Calculated properties

Formula  Case  Method  Remark  Transition level below conduction band (+1/-1) [eV]
F on O's site in amorphous InGaZnO4 of low density (4.75 g/cm³)  at an O site originally bonded to Ga at 1.88 Å, In at 2.10 Å, In at 2.22 Å, Zn at 2.47 Å  DD-PBE0  a learned potential made the glass; not checked against measurements; one site in one model; may include the glass's own relaxation  0.22